MgZnGeO$_{4}$ [Imma] by DFT (PBE) => atomic volume 10.6 Å³ per atom